According to r2SCAN+SOC, a substitutional Lu impurity at the Pd site in Cu3Au-type Cu$_3$Pd (on 1 of 8 sublattice sites) has an energy of substitution of 0.33 eV. At the optB88-vdW level, a substitutional Cl impurity at the S site (next to 2 Mo and 1 V) in VMo$_2$ZrS$_8$ (Pmm2) (on 1 of 16 sublattice sites) (remark: doubtful: it includes the strain energy of another functional's geometry) shows an energy of substitution of -0.43 eV. At the r2SCAN+SOC level, a substitutional Hg impurity at the Cu site in Bi$_3$Hf$_2$Cu (P$\bar{4}$m2) (on 1 of 4 sublattice sites) (remark: doubtful: it includes the strain energy of another functional's geometry) shows an energy of substitution of -0.30 eV. According to AM05, C substituting for N (next to 6 W) in W2MoN3 (P-6m2) (1 in 12) (remark: doubtful: it includes the strain energy of another functional's geometry) has an energy of substitution of -0.12 eV.